Simulation summary

* 4H-silicon carbide, C self-interstitial (C_i), net spin moment: 1 μB for charge +1, 2 μB for charge 0: HISS (remark: the spin is unsure; such values missed their lab check) emission width at 0 K (electron capture at charge +1) 0.49 eV, emission width at 0 K (hole capture at charge 0) 0.46 eV
* corundum (aluminum oxide), Pd-for-Al substitution (PdAl), net spin moment: 0 μB for charge +1, 1 μB for charge 0: DD-r2SCAN (remark: such values missed their lab check) emission width at 0 K (electron capture at charge +1) 0.78 eV, emission width at 0 K (hole capture at charge 0) 0.75 eV
* monoclinic hafnium dioxide in No. 14, substitutional Tc impurity at the Hf site, net spin moment: 2 μB for charge -1, 1 μB for charge -2: HISS (remark: the host also self-traps holes; such values missed their lab check) emission width at 0 K (hole capture at charge -2) 0.56 eV
* gallium(III) nitride (GaN), antisite Ga on the N sublattice (GaN), net spin moment: 0 μB for charge +4, 1 μB for charge +3: HSE06 (remark: one charge is never the lowest (negative U); such values missed their lab check) emission width at 0 K (electron capture at charge +4) 0.38 eV
* β-silicon nitride in P63/m, Se-for-N substitution (SeN), 3-fold Si-coordinated N site, mean distance 1.74 Å, total magnetic moment 0 μB for q = -1 and 1 μB for q = -2, metastable configuration for q = -1: HISS (remark: it has rearranged away from the named sites; one charge is never the lowest (negative U); such values missed their lab check) emission width at 0 K (hole capture at charge -2) 0.49 eV
* silicon (Si), defect pair of a H interstitial and a substitutional Sn atom (H_i–Sn_Si), total magnetic moment 0 μB for q = +1 and 1 μB for q = 0, metastable configuration at q = 0: HISS (remark: one charge is never the lowest (negative U); such values missed their lab check) emission width at 0 K (hole capture at charge 0) 0.09 eV
* quartz (silicon dioxide) in P3221, defect pair of an O-site vacancy and a P-for-Si substitution (VO–PSi), total magnetic moment 1 μB for q = +2 and 0 μB for q = +1, metastable configuration at q = +1: DD-r2SCAN (remark: such values missed their lab check) emission width at 0 K (electron capture at charge +2) 0.86 eV, emission width at 0 K (hole capture at charge +1) 0.78 eV
* beta-gallium(III) oxide, As-for-O substitution (AsO), 4-fold Ga-coordinated O site, mean distance 2.01 Å, total magnetic moment 0 μB for q = +5 and 1 μB for q = +4: HISS (remark: it has rearranged away from the named sites; the same atoms are lower as another defect; one charge is never the lowest (negative U); an unsure charge correction; the host also self-traps holes; such values missed their lab check) emission width at 0 K (hole capture at charge +4) 0.58 eV